Task: estimate the scalar-relativistic MP2 result for a pair of neutral Cr and Tl atoms in vacuum (lowest-energy state found, separate α and β spatial orbitals) (remark: less sure, as one determinant describes the pair poorly; unlike r2SCAN's).
Answer: number of excess majority-spin electrons at a distance of 1.5 Å 7

Q: What does scalar-relativistic r²SCAN give for an isolated pair of neutral V and Tl atoms (lowest electronic state found, spin-unrestricted) (remark: spin-contaminated, so the true ground state's may differ)?
A: The number of excess majority-spin electrons at a distance of 1.4 Å is 4, the number of excess majority-spin electrons at a distance of 1.5 Å is 4 and the number of excess majority-spin electrons at a distance of 1.6 Å is 4.